Calculated properties

The band of the Si-O stretch of OH bonded to Si (mixed with the motion of the slab's own bonds; bend of OH bonded to Si; the lower in wavenumber of 2 such; one mode per cell) at the reacting site before the step Zn-O-H* + Hf(NMe2)4 → Zn-O-Hf(NMe2)3* + HNMe2 (earlier: ZnMe2 binds at O-H and loses Me as CH4, then H2O replaces the grafted group's Me with OH, releasing CH4) on hydroxylated α-cristobalite SiO$_2$(101) (single silanols, 4.9 OH/nm²) (simulation cell of 1.6 nm²) was studied in rev-vdW-DF2 (remark: not checked against measurements), where its infrared intensity (per cell, field normal to the surface) equals 65 km/mol.

Sr on Hf's site next to Ti on Hf's site in HfZrO4 [Pc] (polar orthorhombic phase, Hf and Zr in alternate (001) planes, charge -1, spin 1/2, about C1 symmetry, nucleus: Zr with 7 O at 2.02 to 2.30 Å, 3.97 Å from the atom with the most spin) was studied in PBEsol on HSE06 geometries (remark: this charge is never the stable one; the isotropic part is numerically unsure by about 3 MHz; the isotropic part lacks core polarization), where its isotropic ⁹¹Zr hyperfine coupling a equals -14.6 MHz.

Within PBEsol ΔSCF on r2SCAN geometries, a $\mathrm{O_{S}}$-$\mathrm{Nb_{Mo}}$ pair in molybdenite (MoS$_2$) [P6$_3$/mmc, #194] (2H polytype, at the measured lattice, charge -1, atom: Nb with 1 O at 2.08 Å and 5 S at 2.44 to 2.45 Å, part of the defect) (remark: such values missed their lab check, which had only other elements) is found to have a core-level Nb 3d binding-energy shift (relative to Nb on Mo's site at charge -1) of 0.22 eV.

The complex of an interstitial O atom and a substitutional P_Mo defect in Mo [Im$\bar{3}$m, #229] (108-site supercell, pair distance 2.81 Å, no shared host neighbors, O coordinated to 5 Mo) was studied in r²SCAN, where its displacement of P off the lattice site equals 0.36 Å.

an oxygen vacancy near the a-Al$_2$O$_3$/β-Ga$_2$O$_3$($\bar{2}$01) interface (d = 1.1 Å from interface 1 into a-Al$_2$O$_3$, local coordination 3 × Al) was studied in TASK (remark: one site in one model; a metastable level in HSE06; the same calculation in HSE06 missed its lab check), where its transition level above valence band of β-Ga2O3 (+1/0) equals 2.77 eV.

hydrogen interstitial defect in a-Sn-Zn-O, Sn/Zn = 1/2 (site-averaged, Fermi level at the conduction band minimum (n-type limit), ½H$_2$ reference) was studied in HSE06 (relaxed in HSE06) (remark: a learned potential made the glass; not checked against measurements), where its formation energy (charge +1) equals -0.68 eV.

a single Ge adatom on monolayer h-BN was studied in r2SCAN+rVV10, where its distance to the nearest N atom (at its lowest site) equals 2.34 Å, its height above the clean surface's outermost atom (at its lowest site) equals 2.54 Å, its Bader charge (at its lowest site) equals 0.02 e and its magnitude of its Hirshfeld spin moment (at its lowest site) equals 1.59 μB.

An O atom (bonded to 1 In, 1 Ga and 1 Zn; 3.33 Å from the defect) at an O vacancy holding one H (charge -1; as H on metal; the missing O was bonded to 2 In, 1 Ga and 1 Zn; nearest metals Zn at 2.0 Å, In at 2.2 Å, In at 2.3 Å, Ga at 2.5 Å and Ga at 3.3 Å) in amorphous In-Ga-Zn oxide (In:Ga:Zn = 4:1:1) was studied in LAK on r2SCAN geometries (remark: such values missed their lab check; a learned potential made the glass; it may ionize in a larger cell; metals trap two of the electrons, and in HSE06 such forms are almost never as stable as charge +1), where its quadrupole coupling C_Q of ¹⁷O equals 4.83 MHz.